First-principles data

compound; symmetry; experiment; method; result
tetragonal AlTi36N40; P-4, #81; -; r2SCAN; "density 5.12 g/cm^3; energy relative to competing phases 9 meV/atom; cohesive energy (E_coh) 6.61 eV atom⁻¹; DOS at the Fermi level 0.33 per eV per atom"
monoclinic Ga6SbIO14F2; C2/m, #12; -; r2SCAN; "density 6.13 g/cm^3; energy relative to competing phases 1 meV/atom; cohesive energy (E_coh) 4.32 eV atom⁻¹"
hexagonal ScSb (scandium antimonide); P6_3/mmc, #194; ScSb (Fm-3m): cohesive energy 774 kJ/mol (heats of formation); r2SCAN+rVV10; "density 5.39 g/cm^3; cohesive energy (E_coh) 4.63 eV atom⁻¹; DOS at the Fermi level 0.173 per eV per atom"
orthorhombic La3Bi5O8I4Cl4; Pmm2, #25; -; r2SCAN+rVV10; "density 7.04 g/cm^3; energy relative to competing phases 7 meV/atom; cohesive energy (E_coh) 4.55 eV atom⁻¹"
monoclinic Ca9Sc2O12; C2/m, #12; -; HSE06; density 3.43 g/cm^3
NdZnAsO; R-3m; -; r2SCAN; "density 6.57 g/cm^3; energy relative to competing phases 35 meV/atom"
La7Ni8AuO16(O2)8; P1; -; r2SCAN+U; "density 5.73 g/cm^3; energy relative to competing phases 213 meV/atom"
wurtzite-derived Zn3MoN4; -; -; r2SCAN; "density 5.96 g/cm^3; energy relative to competing phases -128 meV/atom; cohesive energy (E_coh) 3.99 eV atom⁻¹"
monoclinic Co6O7; C2/m, #12; -; r2SCAN+U+rVV10; density 5.81 g/cm^3
NbSi2; Cmcm; NbSi2 (P6222): density 5.7 g/cm³ (X-ray); r2SCAN; "density 5.50 g/cm^3; energy relative to competing phases 136 meV/atom; cohesive energy (E_coh) 5.65 eV atom⁻¹; DOS at the Fermi level 0.38 per eV per atom"
AlZr3Ti5WO20; P1; -; r2SCAN; "density 5.48 g/cm^3; energy relative to competing phases 26 meV/atom; cohesive energy (E_coh) 6.93 eV atom⁻¹"
hexagonal Mg2Sn3O8; P6_3mc, #186; -; r2SCAN; "density 5.61 g/cm^3; energy relative to competing phases 67 meV/atom; cohesive energy (E_coh) 4.91 eV atom⁻¹"
YCuS2; C2/m; -; r2SCAN+rVV10; "density 4.49 g/cm^3; energy relative to competing phases 57 meV/atom; cohesive energy (E_coh) 5.22 eV atom⁻¹"
Ba6OSe2F6; P-31m; -; r2SCAN; "density 5.02 g/cm^3; energy relative to competing phases 86 meV/atom; cohesive energy (E_coh) 5.12 eV atom⁻¹"
cubic Ru2VIn; Fm-3m, #225; -; r2SCAN+rVV10; "density 10.41 g/cm^3; energy relative to competing phases 50 meV/atom; cohesive energy (E_coh) 5.48 eV atom⁻¹; DOS at the Fermi level 0.15 per eV per atom"
rhombohedral TaN2H; R3m, #160; -; r2SCAN+rVV10; "density 7.98 g/cm^3; energy relative to competing phases 119 meV/atom; cohesive energy (E_coh) 5.92 eV atom⁻¹"